First-principles data

Crystal  Case  Method  Remark  Coverage-induced shift of the transition-state energy from its clean-surface value, both relative to the gas phase [eV]
the reaction Ru(cymene)(tmm)* + O* → Ru(CH2C(CH)CH2)(cymene)* + OH* on Ru(0001) precovered with 7.5 O per nm²  1.59 nm² cell, cymene: p-cymene, tmm: trimethylenemethane  r²SCAN+rVV10//rev-vdW-DF2  the same calculation in rev-vdW-DF2 missed its lab check on clean surfaces' barriers; the clean surface's cell may differ in width  0.68